Neutral Hᵢ in MoS₂TaTe₂ (space group Pm) (24-atom cell, from the pure elements) was studied in PET-OMAD-S (machine-learned potential) (remark: doubtful: it includes the strain energy of another functional's geometry), where its defect formation enthalpy ΔH_f equals -0.26 eV.
The (110) surface of Pb2SSe (space group I41/amd) (4.2 Å film) was studied in PBEsol, where its E_vac − E_VBM equals 4.83 eV.